Computed values

NiPtRh2O6 (R3), temperature: 300; r2SCAN+U; 4-phonon to total scattering rate ratio τ_4ph⁻¹/τ_tot⁻¹ for heat-carrying modes (phonon BTE, r2SCAN+U, 300 K) 2.3 %; phonon mean free path at 50% cumulative lattice thermal conductivity at 300 K (BTE, r2SCAN+U) 183.4 nm
AsCoO4Tl (P2_1, No. 4), temperature: 300; r2SCAN+U; 4-phonon to total scattering rate ratio τ_4ph⁻¹/τ_tot⁻¹ for heat-carrying modes (phonon BTE, r2SCAN+U, 300 K) 26.5 %; phonon mean free path at 50% cumulative lattice thermal conductivity at 300 K (BTE, r2SCAN+U) 6.7 nm